We ran DFT (PBEsol) on Ga_Si (site 4 of 4) in SnGe5Si2 (No. 156) (substituted fraction x = 1/12) and found that its substitutional energy is -0.28 eV.